DFT results

| formula | space group | case | functional | remark | result |
|---|---|---|---|---|---|
| O vacancy close to the o-Hf$_{0.5}$Zr$_{0.5}$O$_{2}$(100)/a-Al$_{2}$O$_{3}$ heterointerface | - | 0.0 Å into the amorphous Al2O3 from interface 1, total charge 0, reaction: among the atoms of the O vacancy + H2, a step that breaks Al-H and Al-H and forms Zr-H and Hf-H | DFT-HSE06 | one path at one site in one model; a more direct path may be much lower; a higher saddle may be missing; more than one step, with one saddle converged; not checked against measurements | apparent activation energy relative to the separated neutral site and gas-phase H$_{2}$ -0.12 eV |
| aqueous cleavage of the Si-As bond of Si(OH)3-AsH2 (a cluster model of arsenic-doped silicon) by OH⁻ | - | 3 additional explicit water molecules, 1 M etchant, associative mechanism | LC-ωPBE-D3(BJ)/SMD//B3LYP-D4 | this method missed its lab check; the change with temperature is unreliable | log10 of the pseudo-first-order Eyring rate constant per bond in s⁻¹ at 80 °C and 1 mol/L etchant 4.0 |
| V_O defect in the interface region of a-HfO$_{2}$ on a-SiO$_{2}$ | - | 0.8 Å into the amorphous SiO2 from interface 1, total charge +2, reaction: H in the O vacancy + H on a nearby anion → the vacancy + H2 | DFT-r2SCAN | one path at one site in one model; an end point may not be fully relaxed; may include a change elsewhere in the stack; more than one step, with one saddle converged; the products have a lower arrangement; not checked against measurements | activation energy of the reverse reaction 1.10 eV |
| Ru (ruthenium metal) | P6$_{3}$/mmc | molybdenum impurity atom on the (0001) facet, unreconstructed vicinal (01$\bar{1}$9) surface with alternating A and B steps, mean terrace width 10.5 Å, Mo substituting for an edge Ru atom of the close-packed B step (triangular microfacet), one Mo per 8.1 Å of step length | r2SCAN+rVV10 on rescaled PBEsol geometries | - | atomic magnetic moment of molybdenum 0.0 μ_B |
| thermal ALD of CoSi2 on Si-terminated CoSi2(111) from Co(acac)2, then SiHCl3, then H2 | - | doses: 10 Pa for 2 s then 100 Pa for 10 s then 100 Pa for 10 s, with 5 s purges, acac: acetylacetonate | a mean-field microkinetic model on rev-vdW-DF2 (worse than guessing on published processes) | this model missed its lab check; growth from the precursor alone may be false; the model has no sink for the precursor's carbon, so any that stays limits growth; some by-products' volatility is assumed; saturation is unsure, as dense layers rebuild the surface; no growth of CoSi2, with solid SiO2 favoured; that may be false, as this functional puts deposition too far uphill; not yet steady | net growth per cycle (GPC) of Co at 200 °C 0.00 atoms/nm²; net growth per cycle (GPC) of Si at 200 °C 0.051 atoms/nm² |
| L12 HfIr$_{3}$ | - | single-crystalline, specularity parameter p = 0, average over crystal orientations | PBEsol + a Boltzmann size-effect model | not checked against measurements; its bulk resistivity comes from a calculation that missed its lab check | resistivity at 295 K for a film thickness of 5 nm 18.8 μΩ-cm; resistivity at 295 K for a film thickness of 10 nm 14.9 μΩ-cm; resistivity at 295 K for a film thickness of 20 nm 12.8 μΩ-cm; resistivity at 295 K for a film thickness of 50 nm 11.4 μΩ-cm |
| bare a-InGaZnO$_{4}$ | - | Mg atom (bonded to 2 C, and to 2 O of the surface) of intact adsorbed MgCp2, adsorbed at an areal density of 0.86/nm² | r2SCAN ΔSCF on r2SCAN+rVV10 geometries | not checked against measurements; one small patch, and a learned potential made the glass; partly dissociated, with a bond stretched by over 18%; at best metastable, as a reacted form is lower | core-level Mg 2p3/2 binding-energy shift (relative to Mg bonded to 10 C in gaseous MgCp2) -0.46 eV; initial-state part of the Mg 2p3/2 shift (relative to Mg bonded to 10 C in gaseous MgCp2) 0.72 eV; final-state (screening) part of the Mg 2p3/2 shift (relative to Mg bonded to 10 C in gaseous MgCp2) -1.18 eV |
| HfZrO$_{4}$ (HZO) | P$\bar{1}$ | In replacing Zr (In$_\text{Zr}$), alloy with an ordered atomic arrangement | DD-RSH-CAM | - | nearest-neighbour In–O distance, charge state -1 2.10 Å; indium displacement from the lattice site in the -1 charge state 0.04 Å |
| monoclinic HfO2 | P21/c | W migration by the interstitial mechanism, path: the lowest for long-range travel along one line, charge +2 | DFT-PBEsol | a change of spin could lower the barrier; a rival form or path lies close; not checked against measurements | minimum eigenvalue of ΔP$_{ij}$ = P$_{ij}$(saddle) − ⟨P$_{ij}$(ground state)⟩, averaged over orientations, P being the elastic dipole tensor (positive for expansion) -0.2 eV; second-largest eigenvalue of the migration dipole tensor P$_{sad}$ − ⟨P$_{gs}$⟩, ground state averaged over its orientations, positive sign for dilation 10.1 eV; max. principal value of the migration dipole tensor, transition state minus orientational average of the ground state (> 0 for expansion) 15.4 eV |
| MgO | Fm-3m | interstitial Fe, charge +2, 4 unpaired electrons, no free-carrier scattering, 1e20 defects/cm³ | PBEsol (partly with r2SCAN force constants) + T-matrix and Boltzmann transport | the same calculation in r2SCAN missed its lab check on dopants that give free carriers; the defect's scattering is probably a little low; leaves out scattering by the defect's spin or reorientation | lattice contribution to thermal conductivity at 300 K including boundary scattering with L$_{b}$ = 20 nm 14.0 W/(m·K); lattice contribution to thermal conductivity at 300 K including boundary scattering with L$_{b}$ = 100 nm 19.9 W/(m·K); lattice contribution to thermal conductivity at 300 K including boundary scattering with L$_{b}$ = 1000 nm 24.8 W/(m·K) |
| amorphous SiO2 with 4.1 OH per nm² | - | reaction [C11H19O2]* + MoCl5 → Cl* + [C11H19O2]MoCl4* at a full inhibitor layer of 2,2,6,6-tetramethyl-3,5-heptanedione (enol) (bound by Hthd + OH* → C11H19O2* + H2O; 1.4 per nm²), less one molecule per cell,, 1.45 nm² cell, gas at 10 Pa | transition-state theory on optB88-vdW//r2SCAN+rVV10 | not checked against measurements; from a constrained structure, not a true saddle; one patch of a glass that a learned potential made; the slab has a lower form; with estimated vibrations | log10 of the rate constant from the adsorbed state in s⁻¹ at 400 °C -17.6 |
| single Ir atom on unsupported 1H-phase MoSe$_{2}$ monolayer with one Mo atom removed | - | at the saddle point for penetration through the sheet | r2SCAN+rVV10 | - | out-of-plane distance from the centre plane of the sheet 2.08 Å; net Bader charge of Ir 0.04 e; Hirshfeld spin population of Ir, N↑ − N↓ 0.36 μ_B; total magnetization 3 μ_B; shortest Ir–Se distance d$_{min}$ 2.28 Å; structural deformation energy of the sheet 0.79 eV |
| clean NiAl(110) slab | - | Cl atom (bonded to Mo, and to Al of the surface; Cl-Mo 2.68 Å, Cl-surface Al 2.25 Å) of intact adsorbed MoOCl4, adsorbed at an areal density of 1.08/nm² | r2SCAN ΔSCF on r2SCAN+rVV10 geometries | its lab check passed, but had no case like this; may be in another magnetic state; at best metastable, as a reacted form is lower | Cl 2p3/2 core-level binding energy (CLBE, Fermi-level reference, aligned to one measured peak) 198.30 eV |
| gas-phase reaction Sn(tBu)(NMe2)3 + HF → SnF(NMe2)3 + isobutane | - | - | CCSD(T)//PBE0-D3(BJ) | not checked against measurements; the barrier from the reactants' complex may be much higher | enthalpy of activation at 298 K (one step, relative to separated reactants) 111.5 kJ mol⁻¹ |
| W(NtBu)2(NMe2)2 adsorbed on TiN(111), with a full layer of O in the places of the next N, and H on one O in three | - | undissociated, 0.62 molecules/nm² | r2SCAN+rVV10 | an idealized termination; at best metastable, as a reacted form is lower in r2SCAN+rVV10 | net Bader charge of the adsorbate 0.10 e; adsorbate-induced work-function shift, Δφ -0.54 eV |
| antipolar orthorhombic HfO$_{2}$ (Pbca) with 6.25% N substitution on the anion sublattice and 3.12% compensating vacancies on the O sublattice | - | no applied stress or strain, modeled with a Hf$_{32}$O$_{58}$N$_{4}$ cell | DFT (LDA) | not checked against measurements | shortest edge length of the pseudo-cubic unit cell 4.966 Å; intermediate pseudocubic lattice parameter 5.027 Å; longest pseudocubic lattice parameter 5.152 Å |
| Rh (rhodium metal) | Fm$\bar{3}$m | Bi substituting for Rh at the unstable stacking fault for 1/6[11$\bar{2}$] slip on (111) | DFT-r2SCAN | not checked against measurements | ΔE$_{seg}$ (site adjacent to the fault plane, nearest position, negative = segregation favored) -0.278 eV; Δγ per 1% of sites (dilute random solution estimate) -16.4 mJ/m² |
| a-Si$_{3}$N$_{4}$ with 4.3 NH$_{2}$/nm² and 4.3 NH/nm² | - | RuO4 adsorbed on a full inhibitor layer of benzenethiol (bound by PhSH + NH2* → C6H5S* + NH3; 3.4 per nm²), less one molecule per cell,, 1.16 nm² supercell | transition-state theory on r2SCAN+rVV10 | not checked against measurements; one patch of a glass that a learned potential made; the slab has a lower form; with estimated vibrations | Arrhenius activation energy E$_{a}$,des for desorption of the intact molecule, T = 250 °C 0.47 eV; log10 of the pre-exponential factor for molecular desorption in s⁻¹ at 250 °C 15.4; log10 of the first-order rate constant for molecular desorption in s⁻¹ at 150 °C 9.8; log10 of the first-order rate constant for molecular desorption in s⁻¹ at 250 °C 10.9; log10 of the first-order rate constant for molecular desorption in s⁻¹ at 350 °C 11.6 |
| gas-phase dissociative ionization e⁻ + ScCp → Sc + Cp⁺ + 2 e⁻ | - | - | ωB97M-V//ωB97X-D3(BJ) | not checked against measurements | thermodynamic threshold energy at 0 K 11.74 eV |
| regular Si atom (as a self-trapping site) near the interface of Si4O5N2 on Si(001) | - | z = 0.6 Å into a-Si$_{4}$O$_{5}$N$_{2}$ (z = 0 at interface 1), bonding neighbors: 1 N, 3 O | TASK | one site in one model; shallow levels aren't counted | charge state stable for all Fermi levels in the Si band gap 0.00 e |
| pristine iridium (111) substrate | - | surface Ir atom (bonded to 9 Ir, and to Cl of the adsorbate; 0.1 Å above the adsorbate-free surface's top heavy atom; one of 3 alike) beside intact adsorbed SiCl4, adsorbed at an areal density of 0.98/nm² | RPBE ΔSCF on r2SCAN+rVV10 geometries | its lab check passed, but had no case like this; at best metastable, as a reacted form is lower | Ir 4f7/2 core-level binding energy (CLBE, Fermi-level reference, aligned to one measured peak) 60.61 eV; Ir 4f7/2 binding energy shift relative to the substrate peak -0.20 eV |
| gaseous PCl2(OtBu) | - | name: (tert-butoxy)dichlorophosphine | B2GP-PLYP-D3(BJ)//ωB97X-D3(BJ) | not checked against measurements | vertical ionization potential 9.64 eV; adiabatic ionisation energy 8.73 eV; AEA 0.95 eV; VDE of the anion 3.16 eV |
| AlCl₃ adsorbed on W(110)-(2×1)-O with 0.5 ML O in threefold hollows | - | coverage 0.88 per nm², reacted: split into AlCl2 (on O) and Cl (on W), 1 Al-Cl bond opened | rev-vdW-DF2 | not checked against measurements; counts from the monomer, though the vapour can be largely dimers; other products may be lower | reactive adsorption energy from the gas (negative if exothermic) -2.22 eV |
| surface step cyclo[CH(SiI$_{3}$)CHCHCHCH]* → cyclo[CH(SiI$_{2}$)CHCHCHCH]* + I* on the Ru/Si-terminated CsCl-type RuSi(110) surface | - | - | rev-vdW-DF2 | - | breaking I-Si bond distance at the TS 2.73 Å; magnitude of the imaginary vibrational wavenumber at the saddle point, slab kept rigid 16 cm-1; net atomic Bader charges summed over the adsorbate in the transition state -0.44 e; ZPE correction to the forward barrier -0.03 eV |